Simulation summary

| Crystal | System | Functional | Remark | Mean phonon-defect scattering rate τ⁻¹ at 2 THz from the mass perturbation V$_{M}$ alone [ns⁻¹] | Mean phonon-defect scattering rate τ⁻¹ at 3 THz from the mass perturbation V$_{M}$ alone [ns⁻¹] | Mean phonon-defect scattering rate τ⁻¹ at 4 THz from the mass perturbation V$_{M}$ alone [ns⁻¹] | Mean phonon-defect scattering rate τ⁻¹ at 6 THz from the mass perturbation V$_{M}$ alone [ns⁻¹] | Mean phonon-defect scattering rate τ⁻¹ at 8 THz from the mass perturbation V$_{M}$ alone [ns⁻¹] | Mean phonon-defect scattering rate τ⁻¹ at 12 THz from the mass perturbation V$_{M}$ alone [ns⁻¹] |
|---|---|---|---|---|---|---|---|---|---|
| 4H-carborundum | C-site As, 4H polytype, hexagonal (h) C site, charge +1, no free-carrier scattering, 1e20 defects/cm³ | r2SCAN + T-matrix and Boltzmann transport | this method missed its lab check on dopants that give free carriers | 0.41 | 2.6 | 12 | 200 | 110 | 63 |